Calculated properties

According to PBEsol, niobium trialuminide (NbAl3) in I4/mmm, #139 (D0₂₂ lattice under equibiaxial tension in (001), out-of-plane stress relaxed) has an in-plane Cauchy stress (σ1 + σ2)/2 under 12% biaxial strain of 22.0 GPa, an in-plane Cauchy stress (σ1 + σ2)/2 under 13.3% biaxial strain of 22.3 GPa, an in-plane Cauchy stress (σ1 + σ2)/2 under 14% biaxial strain of 22.3 GPa, an in-plane Cauchy stress (σ1 + σ2)/2 under 15% biaxial strain of 21.7 GPa and an in-plane Cauchy stress (σ1 + σ2)/2 under 16% biaxial strain of 20.9 GPa.
At the RPBE level, silicon carbide (SiC) in F-43m, #216 (biaxial tension, εxx = εyy, σzz = 0, z ⊥ (111)) shows an in-plane Cauchy stress (σ1 + σ2)/2 under 12% biaxial strain of 38.1 GPa, an in-plane Cauchy stress (σ1 + σ2)/2 under 14% biaxial strain of 40.3 GPa, an in-plane Cauchy stress (σ1 + σ2)/2 under 16% biaxial strain of 41.6 GPa, an in-plane Cauchy stress (σ1 + σ2)/2 under 18% biaxial strain of 42.2 GPa, an in-plane Cauchy stress (σ1 + σ2)/2 under 20% biaxial strain of 42.3 GPa and an in-plane Cauchy stress (σ1 + σ2)/2 under 22% biaxial strain of 42.0 GPa.
At the PBEsol level, boron arsenide (BAs) in F-43m, #216 (biaxial tension, εxx = εyy, σzz = 0, z ⊥ (110)) shows an in-plane Cauchy stress (σ1 + σ2)/2 under 0.8% biaxial strain of 2.79 GPa, an in-plane Cauchy stress (σ1 + σ2)/2 under 2% biaxial strain of 6.69 GPa, an in-plane Cauchy stress (σ1 + σ2)/2 under 4% biaxial strain of 12.4 GPa, an in-plane Cauchy stress (σ1 + σ2)/2 under 6% biaxial strain of 17.0 GPa, an in-plane Cauchy stress (σ1 + σ2)/2 under 8% biaxial strain of 20.8 GPa and an in-plane Cauchy stress (σ1 + σ2)/2 under 10% biaxial strain of 23.7 GPa.
According to RPBE, gallium antimonide (GaSb) in F-43m, #216 (biaxial tension, εxx = εyy, σzz = 0, z ⊥ (110)) has an in-plane Cauchy stress (σ1 + σ2)/2 under 12% biaxial strain of 6.33 GPa, an in-plane Cauchy stress (σ1 + σ2)/2 under 14% biaxial strain of 6.62 GPa, an in-plane Cauchy stress (σ1 + σ2)/2 under 16% biaxial strain of 6.69 GPa, an in-plane Cauchy stress (σ1 + σ2)/2 under 17% biaxial strain of 6.66 GPa and an in-plane Cauchy stress (σ1 + σ2)/2 under 18% biaxial strain of 6.42 GPa.